Computed values

Task: estimate the transition-state theory on r²SCAN+rVV10 (no better than guessing on published processes) result for the initial uptake of bis(acetylacetonato)dicarbonylruthenium with no inhibitor on uncovered Ru(0001) compared with a SiOCH surrogate, methylated amorphous SiO2 carrying 2.8 Si-bound CH3 and 1.4 OH per nm² (precursor at 10 Pa) (remark: this method missed its lab check on sticking probabilities; first steps on ideal surfaces, not a film's selectivity; one patch of a glass that a learned potential made; the slab may have a lower form; this approach missed its lab check on selectivity; uptake on Ru(0001) may be too high).
Answer: log10 of the uptake rate on Ru(0001) over that on SiOCH (250 °C) 10.6 and log10 of the uptake rate on Ru(0001) over that on SiOCH (350 °C) 10.0